DFT results

Task: estimate the DD-r2SCANH result for a neutral Ga vacancy (4-fold site) in In2Ga4N5As in P3 (36-atom cell).
Answer: calculated electronic gap between occupied and empty levels 0.884 eV, net spin magnetisation per cell 3 μ_B and maximum local spin moment 0.676 μ_B

Task: estimate the r2SCAN meta-GGA result for In(Ga)^0 (site 2 of 2) in ordered In0.25Ga0.75As0.5Sb0.5 in Cmm2 (32 atoms per supercell).
Answer: calculated electronic gap between occupied and empty levels 0.051 eV

Q: What does GGA-PBEsol give for P(S) in AgCuHgGeS4 in I-4 (1 of 16 replaced)?
A: The calculated electronic gap between occupied and empty levels is 0.000 eV.

Task: estimate the HSE12 result for P substituting for As (site 3 of 3) in In8As7Sb in R3 (1 in 14) (remark: doubtful: the k-points may have missed a band edge, or a crossing of bands).
Answer: calculated electronic gap between occupied and empty levels 0.044 eV

Task: estimate the DFT-LDA result for Bi(Te) in ordered Mg0.5Cd0.5Se0.75Te0.25 in R3m (1 of 4 replaced) (remark: doubtful: the moment doesn't fit the electron count, so bands are partly filled on this k-mesh).
Answer: calculated electronic gap between occupied and empty levels 0.000 eV

Q: What does GGA-PBEsol give for Sc substituting for Ba in tetragonal BaO2 in I4/mmm (5% Sc)?
A: The calculated electronic gap between occupied and empty levels is 0.782 eV.

Q: What does PBE0 give for O(F) (next to 1 Hf and 1 Li) in Li2CaHfF8 in I-4 (1 of 32 replaced)?
A: The calculated electronic gap between occupied and empty levels is 4.835 eV, the net spin magnetisation per cell is 1 μ_B and the maximum local spin moment is 0.831 μ_B.

Task: estimate the r2SCAN meta-GGA result for Ga(Hg) in AgCuHgGeTe4 in I-4 (1 of 5 replaced).
Answer: calculated electronic gap between occupied and empty levels 0.000 eV

Q: What does BEEF-vdW give for v(Mg)^0 (site 3 of 3) in Mg5Ni3O8 in R-3m (32 atoms per supercell)?
A: The calculated electronic gap between occupied and empty levels is 0.000 eV.

Q: What does GGA-PBEsol give for PtSSe in R-3m?
A: The calculated electronic gap between occupied and empty levels is 0.113 eV.

Task: estimate the HSE06 hybrid DFT result for Ge(Al) (next to 1 As and 3 P) in In2AlPAs2 in P3m1 (1 of 8 replaced).
Answer: calculated electronic gap between occupied and empty levels 0.000 eV

Q: What does r2SCAN meta-GGA give for Mg(Hg) in Cu2HgSnS4 in I-42m (1 of 4 replaced)?
A: The calculated electronic gap between occupied and empty levels is 0.114 eV.

Q: What does DFT-LDA give for v(Sb)^0 in Sn2Sb2Se5 in P-3m1 (36 atoms per supercell)?
A: The calculated electronic gap between occupied and empty levels is 0.000 eV.

Task: estimate the r2SCAN meta-GGA result for Au substituting for Ti in TiS2 in I41/amd (1 in 8).
Answer: calculated electronic gap between occupied and empty levels 0.000 eV

Q: What does r2SCAN meta-GGA give for Si substituting for Al (site 2 of 4) in Ga2Al4AsSb5 in P3m1 (1 in 16)?
A: The calculated electronic gap between occupied and empty levels is 0.000 eV.

Task: estimate the GGA-PBEsol result for Al(Sn) in PbSnSSe in R-3m (1 of 8 replaced).
Answer: calculated electronic gap between occupied and empty levels 0.000 eV

Task: estimate the HSE06+D3(BJ) result for Se(S) (3-fold site) in Sb2STe2 in Cm (1 of 6 replaced) (remark: doubtful: the cell isn't fully relaxed).
Answer: calculated electronic gap between occupied and empty levels 0.167 eV

Task: estimate the HSE06 hybrid DFT result for v(P)^0 (site 1 of 2) in Sr8AuP5 in I-4 (28 atoms per supercell).
Answer: calculated electronic gap between occupied and empty levels 0.000 eV, net spin magnetisation per cell 1 μ_B and maximum local spin moment 0.107 μ_B

Task: estimate the GGA-PBEsol result for GeSi2 in Fmmm.
Answer: calculated electronic gap between occupied and empty levels 0.000 eV

Q: What does r2SCAN meta-GGA give for FrVTe2 in C2/c?
A: The calculated electronic gap between occupied and empty levels is 0.140 eV.

Q: What does r2SCAN meta-GGA give for N(C) in Ta3Al2C in P4_132 (1 of 4 replaced)?
A: The calculated electronic gap between occupied and empty levels is 0.000 eV.

Q: What does LDA (VWN) give for ZrPdSi in Pnma?
A: The calculated electronic gap between occupied and empty levels is 0.000 eV.

Q: What does HSE06 hybrid DFT give for Ga(S)^0 in ordered In0.75Ga0.25Te0.75S0.25 in Cm (32 atoms per supercell)?
A: The calculated electronic gap between occupied and empty levels is 0.000 eV.

Task: estimate the vdW-DF2 result for TlCuSe in P4/nmm.
Answer: calculated electronic gap between occupied and empty levels 0.023 eV